Computed values

At the r2SCAN level, hexagonal CeZnGe (P6_3/mmc, hexagonal) shows a shortest Zn–Ge distance of 2.52 Å, a shortest Ce–Zn distance of 3.05 Å and a shortest Ce–Ge distance of 3.16 Å.
At the r2SCAN level, trigonal ordered Cs1.5K0.5ZnH4 (P-3m1, trigonal) shows a number of electrons in occupied 5p states per Cs atom of 6.0, a normalized first moment of the occupied Cs 5p projected density of states about the VBM of -7.67 eV, a number of electrons in occupied 3p states per K atom of 6.0, a normalized first moment of the occupied K 3p projected density of states about the VBM of -13.02 eV, a number of electrons in occupied 3d states per Zn atom of 10 and a normalized first moment of the occupied Zn 3d projected density of states about the VBM of -4.86 eV.
At the r2SCAN level, Co14IrPt (P4/mmm) shows a mean Co Bader volume of 10.7 Å³, a mean Ir Bader volume of 17.0 Å³ and a mean Pt Bader volume of 17.0 Å³.
At the r2SCAN level, hexagonal Y2Ni12Si7 (P-6, hexagonal) shows an absorptive part of the interband relative permittivity at 3 eV of 10 and an absorptive part of the interband relative permittivity at 5 eV of 8.6.